ZnLu₂O₄ in #70 was studied in r²SCAN, where its E_f equals -3.1 eV atom⁻¹.
Within HSE, Cs₂Na₂Tc₂O₁₁P₂ in #2 is found to have a computed energy gap of 3.0 eV.
Cu₂WV in #11 (nonmagnetic calculation) was studied in r²SCAN, where its E_f equals 0.0 eV atom⁻¹.
manganese dinitrate in #205 was studied in r²SCAN+U, where its elastic shear modulus equals 10 GPa and its Young modulus equals 28 GPa.
Within HSE, V₃Al₂GaO₁₂ in #5 is found to have a net magnetization of 0.0 Bohr magnetons per atom.
Within r²SCAN, Ni2GaAl3O8 in C2221 is found to have a bulk modulus B of 225 GPa.
Nb₂NiN₄ in #1 was studied in r²SCAN, where its E_f equals -0.6 eV atom⁻¹.
Within r²SCAN+rVV10, PdTe4 in C2 is found to have a net magnetization of 0.0 Bohr magnetons per atom.
SnGaBi₂Te₆ in #12 was studied in r²SCAN+rVV10, where its E_f equals -0.2 eV atom⁻¹.
V₂BaSb₂ in #25 was studied in r²SCAN, where its atomic volume equals 27 Å³ per atom.
PdSc₅H₄ in #123 was studied in r²SCAN, where its E_f equals -0.6 eV atom⁻¹.
the (110) Tc₂TaZr₂C₃ surface in #139 was studied in r²SCAN, where its surface formation energy equals 1.8 J m-2.
GaHg₅P₂O in #24 was studied in r²SCAN+rVV10, where its atomic volume equals 26 Å³ per atom.
Zn₃CuO₃ in #129 was studied in r²SCAN, where its E_f equals -1.1 eV atom⁻¹.
the (101) ZrCa₂S₄ surface in #62 was studied in r²SCAN+rVV10, where its ionization energy equals 5.3 eV.
Within r²SCAN, In₃Ni₂Sc₄Si in #38 is found to have an E_f of -0.6 eV atom⁻¹.